Computed values

Formula & Space group & Case & Method & Result \\
\hline
NpAsTe & P4/nmm & - & LDA & N(E) within ~0.2 eV of E$_F$ 2.898 states/eV per atom; degree of spin polarisation around E$_F$ 92.40 %; largest single-site spin moment (m$_{max}$) 3.332 μ_B \\
ZrPdCuTl & F-43m & on the lattice of ZrPdAuTl & r2SCAN & N(E) within ~0.2 eV of E$_F$ 0.400 states/eV per atom; average band velocity magnitude at E$_F$ 5.140 10⁵ m/s \\
Cr & Fm-3m & - & HSE06 & N(E) within ~0.2 eV of E$_F$ 1.149 states/eV per atom; average band velocity magnitude at E$_F$ 4.781 10⁵ m/s; energy relative to bcc 624.2 meV/atom \\
ScGa2Al2 & I4/mmm & - & LDA & N(E) within ~0.2 eV of E$_F$ 0.474 states/eV per atom \\